{"compound": "barium hexafluoroarsenate", "space_group": "P1, triclinic", "method": "r²SCAN+rVV10", "bulk modulus K [GPa]": 20}
{"compound": "LaSe2F", "space_group": "Imma, orthorhombic", "method": "r²SCAN", "average partial charge on lanthanum by Bader partitioning [e]": 2.07, "average partial charge on selenium by Bader partitioning [e]": -0.63, "average partial charge on fluorine by Bader partitioning [e]": -0.81}
{"compound": "Rb3B6O10Br", "space_group": "R3m", "method": "r²SCAN", "formation energy [eV/atom]": -2.52}
{"compound": "Ba2BiIr3O12", "space_group": "C2/m", "method": "r²SCAN", "formation energy [eV/atom]": -1.41}
{"compound": "Sc4Ir7Ge6", "space_group": "Im-3m, cubic", "method": "r²SCAN", "Sc 3d PDOS at EF (states/eV/Sc atom)": 0.44, "Ir 5d PDOS at EF (states/eV/Ir atom)": 0.48, "Ge 4s PDOS at EF (states/eV/Ge atom)": 0.009, "Ge 4p PDOS at EF (states/eV/Ge atom)": 0.12}
{"compound": "CsFeH3CP2O10", "space_group": "P2_1/c, monoclinic", "method": "HSE06", "computed smallest direct gap [eV]": 4.18}
{"compound": "indium(I) fluoride", "space_group": "P6_3/m, hexagonal", "method": "r²SCAN+rVV10", "splitting of the top two valence bands [eV]": 0.93}
{"compound": "NASICON-type AgHf2(PO4)3", "method": "r²SCAN", "electron effective mass in the ab plane [m_e]": 0.82, "electron effective mass along c [m_e]": 0.74}